Q: What does PET-OMat-S (machine-learned potential) give for V6CoNi (Pm-3, #200) (uniaxial [001] strain of +3%, laterally clamped)?
A: The E_strain is 12.16 meV/atom and the longitudinal stress in uniaxial tension (+) or compression (−) is 10.05 GPa.

Q: What does PET-OMat-S (machine-learned potential) give for an isolated sheet of TiSSe (in-plane uniaxial ε = +2.4%, ⊥ shortest lattice translation, other dimensions kept constant)?
A: The E_strain is 3.801 meV/atom and the uniaxial membrane stress (negative in compression) is 1.428 N/m.